Crystal & Symmetry & Functional & Remark & Heat of formation [eV/atom] \\
\hline
PbZrNAs & No. 156 & PET-OMAD-S (machine-learned potential) & - & -0.48 \\
H$_{12}$CrP$_4$Cl$_2$I & No. 12 & PET-OMat-S (machine-learned potential) & - & -0.31 \\
PdCo$_2$Ni & No. 123 & r2SCAN & doubtful: it includes the strain energy of another functional's geometry & 0.06 \\
ZrNbTi$_2$Si$_4$ & No. 25 & PBEsol & - & -0.56 \\